DFT results

## orthorhombic In3La4Pt (Pmm2)
vdW-DF2 results
enthalpy of formation: -0.63 eV atom⁻¹

## orthorhombic sodium metaborate (Cmc2_1), +3% [010] uniaxial strain, lateral dimensions fixed
HSE06+BSE results
lowest direct exciton binding energy: 1.384 eV
lowest dipole-allowed exciton energy: 4.494 eV
BSE refractive index at 589 nm: 1.579
measured: unstrained NaBO2 (R-3c): refractive index = 1.461 (at 589 nm, least principal value)

## PtPd2In (P4/mmm)
PET-OMAD-S (machine-learned potential) results
mean atomic volume: 15.7 Å³ per atom

## monoclinic CdLiO2Rb (C2/m)
vdW-DF-C09 results
remark: doubtful
directionally averaged hole effective mass (harmonic mean): 2.179 m_e